{"compound": "orthorhombic Ti3MoN2", "space_group": "Imm2", "system": "-3% (100) biaxial strain, out-of-plane dimension fixed", "method": "r2SCAN meta-GGA", "strain-induced change in total energy [meV/atom]": 30.12, "direction-averaged in-plane stress σip (positive for tension) [GPa]": -13.67}
{"compound": "orthorhombic HfZr3O8", "space_group": "Pmm2", "system": "+2% isotropic strain within the (001) plane", "method": "DFT (PBE)", "strain-induced change in total energy [meV/atom]": 15.00, "direction-averaged in-plane stress σip (positive for tension) [GPa]": 10.28}
{"compound": "rhombohedral Zr3Ge3N8", "space_group": "R3", "system": "-2% isotropic strain within the (0001) plane", "method": "DFT (PBEsol)", "strain-induced change in total energy [meV/atom]": 9.278, "direction-averaged in-plane stress σip (positive for tension) [GPa]": -6.008}
{"compound": "monoclinic Ga3Al4PAs6", "space_group": "Cm", "system": "-1% isotropic strain within the (100) plane", "method": "GFN1-xTB (tight binding)", "strain-induced change in total energy [meV/atom]": 1.785, "direction-averaged in-plane stress σip (positive for tension) [GPa]": -1.287}
{"compound": "orthorhombic ScTaO4", "space_group": "Cmmm", "system": "+1.6% isotropic strain within the (001) plane", "method": "MACE-MPA-0+D3(BJ) (machine-learned potential)", "strain-induced change in total energy [meV/atom]": 6.749, "direction-averaged in-plane stress σip (positive for tension) [GPa]": 5.513}
{"compound": "orthorhombic Ba2SnTiO6", "space_group": "Amm2", "system": "under uniaxial strain of +3% in the [010] direction, other dimensions fixed", "method": "PET-OMat-S (machine-learned potential)", "strain-induced change in total energy [meV/atom]": 7.991, "uniaxial stress (+ tensile, − compressive) [GPa]": 5.792}
{"compound": "tetragonal Al5As4Sb", "space_group": "I-4m2", "system": "-1% isotropic strain within the (001) plane", "method": "GFN1-xTB (tight binding)", "strain-induced change in total energy [meV/atom]": 1.056, "direction-averaged in-plane stress σip (positive for tension) [GPa]": -0.755}
{"compound": "monoclinic Ag2Ni3Sn2", "space_group": "Cm", "system": "-4.5% (010) biaxial strain, out-of-plane dimension fixed", "method": "MACE-MPA-0 (machine-learned potential)", "strain-induced change in total energy [meV/atom]": 48.37, "direction-averaged in-plane stress σip (positive for tension) [GPa]": -11.53}